Calculated properties

With PBE, we obtain for copper metastannate (CuSnO3) [R-3, no. 148] (remark: not the ground state) a total magnetic moment per atom of 0.00 Bohr magnetons per atom.
With PBE+U, we obtain for HfVO4 [P21/c] a total magnetic moment per atom of 0.17 Bohr magnetons per atom.